Calculated properties

Compound, Space group, Case, Functional, Remark, Hf 4f EB(defective) − EB(pristine) in the initial-state picture for an atom 3.4 Å from the defect centre [eV], "Initial-state ΔEB(Hf 4f), defective minus perfect crystal, for a single atom 4.5 Å from the defect centre (lower signed value of 2 site types there) [eV]", "Initial-state chemical shift of the hafnium 4f binding energy, referenced to the perfect lattice, for the atom with the higher value of 2 distinct kinds lying 4.5 Å from the centre of the defect [eV]"
monoclinic HfO2, P21/c, "W on Hf's site next to Y on Hf's site, charge +1", DFT-r2SCAN, "such values missed their lab check, which had only other elements", 0.38, 0.03, 0.30